First-principles data

an optimally tuned hybrid (PBE-based) predicts that Ag2TeS3 (Cc) has a short-range HFX fraction αSR (tuned) of 23.6 % and a spread Ω of the Wannier function used in the optimal tuning of 2.32 Å².
an optimally tuned hybrid (PBE-based) predicts that In7Te10 (R32, No. 155) has a short-range HFX fraction αSR (tuned) of 31.7 % and a spread Ω of the Wannier function used in the optimal tuning of 3.12 Å².
an optimally tuned hybrid (PBE-based) gives Sr3Y4O9 (R32, No. 155) a short-range HFX fraction αSR (tuned) of 26.6 % and a spread Ω of the Wannier function used in the optimal tuning of 1.27 Å².
an optimally tuned hybrid (PBE-based) gives K3Ag9Sb4S12 (I-4, No. 82) a short-range HFX fraction αSR (tuned) of 24.9 % and a spread Ω of the Wannier function used in the optimal tuning of 2.22 Å².